formula & system & functional & remark & switching barrier [meV per 10-atom cell] \\
\hline
a CuInP2S6-type monolayer of CuInP2S6 & at +4% biaxial strain, uniform polarization reversal at fixed lattice & HSE06 on r2SCAN+rVV10 geometries & not checked against measurements; not at this method's own saddle & 270.42 \\